Na6AsPSe8 (P-4, #81) was studied in GGA-PBEsol, where its cell length a equals 7.254 Å, its c-axis lattice parameter equals 7.288 Å, its density equals 3.791 g/cm^3, its nearest-neighbor distance averaged over all atoms equals 2.541 Å, its distance from phosphorus to the closest atom in its first coordination shell equals 2.231 Å and its longest center-to-vertex distance in the P coordination polyhedron equals 2.231 Å.

Within GGA-PBEsol, barium calcium oxide (BaCa3O4) (C2/m, #12) ((010) in-plane biaxial strain of -1.5%) is found to have a cell length a of 11.46 Å, a unit-cell parameter b of 3.521 Å, a c-axis lattice parameter of 6.092 Å, a density of 4.416 g/cm^3, a nearest-neighbor distance averaged over all atoms of 2.359 Å and a distance from barium to the closest atom in its first coordination shell of 2.586 Å.

tantalum titanium silicide (Ta2TiSi6) (C222, #21) (uniaxial strain ∥ [010]: -1%) was studied in GGA-PBEsol, where its cell length a equals 4.736 Å, its unit-cell parameter b equals 8.137 Å, its c-axis lattice parameter equals 6.562 Å, its density equals 7.595 g/cm^3, its nearest-neighbor distance averaged over all atoms equals 2.554 Å and its distance from tantalum to the closest atom in its first coordination shell equals 2.600 Å.

Within GGA-PBEsol, scandium indium nitride (Sc4InN5) (R-3m, #166) ((0001) in-plane biaxial strain of -0.75%) is found to have a cell length a of 3.174 Å, a c-axis lattice parameter of 38.99 Å, a density of 5.340 g/cm^3, a nearest-neighbor distance averaged over all atoms of 2.236 Å, a distance from nitrogen to the closest atom in its first coordination shell of 2.215 Å and a longest center-to-vertex distance in the N coordination polyhedron of 2.294 Å.

K2FeNiF6 (Pbam) was studied in PBE+U, where its cell length a equals 5.805 Å, its unit-cell parameter b equals 5.808 Å and its c-axis lattice parameter equals 8.322 Å.

Within r²SCAN, SnGeSi (P3m1) is found to have a cell length a of 4.176 Å, a c-axis lattice parameter of 20.44 Å, a density of 4.721 g/cm^3 and a nearest-neighbor distance averaged over all atoms of 2.484 Å.

Within GGA-PBE, Y2ScInN4 (C2/m) (-1% biaxial strain in the (100) plane) is found to have a cell length a of 11.10 Å, a unit-cell parameter b of 3.348 Å, a c-axis lattice parameter of 5.813 Å, a density of 6.139 g/cm^3, a nearest-neighbor distance averaged over all atoms of 2.333 Å and a distance from nitrogen to the closest atom in its first coordination shell of 2.308 Å.

SiGe7 (P-43m, #215) was studied in GGA-PBEsol, where its cell length a equals 5.652 Å, its density equals 4.935 g/cm^3, its nearest-neighbor distance averaged over all atoms equals 2.433 Å, its distance from silicon to the closest atom in its first coordination shell equals 2.419 Å and its longest center-to-vertex distance in the Si coordination polyhedron equals 2.419 Å.

Within rev-vdW-DF2, Ge4SSe3 (P21, #4) (uniaxial strain ∥ [010]: -1.2%) is found to have a cell length a of 7.712 Å, a unit-cell parameter b of 4.317 Å, a c-axis lattice parameter of 11.56 Å, a density of 5.120 g/cm^3, a nearest-neighbor distance averaged over all atoms of 2.543 Å and a distance from germanium to the closest atom in its first coordination shell of 2.456 Å.

B3N2P (Cm, #8) (uniaxial strain ∥ [010]: -1.2%) was studied in GGA-PBEsol, where its cell length a equals 10.19 Å, its unit-cell parameter b equals 2.728 Å, its c-axis lattice parameter equals 6.773 Å, its density equals 3.356 g/cm^3, its nearest-neighbor distance averaged over all atoms equals 1.634 Å and its distance from boron to the closest atom in its first coordination shell equals 1.546 Å.

A two-dimensional crystal of copper monoiodide (CuI) was studied in GGA-PBEsol, where its cell length a equals 4.068 Å, its nearest-neighbor distance averaged over all atoms equals 2.563 Å and its out-of-plane distance between the outermost atoms equals 3.782 Å.

Within GGA-PBEsol, Ru4GeSi3 (R3) is found to have a cell length a of 6.659 Å, a c-axis lattice parameter of 8.259 Å, a density of 8.814 g/cm^3, a nearest-neighbor distance averaged over all atoms of 2.398 Å, a distance from silicon to the closest atom in its first coordination shell of 2.389 Å and a longest center-to-vertex distance in the Si coordination polyhedron of 2.969 Å.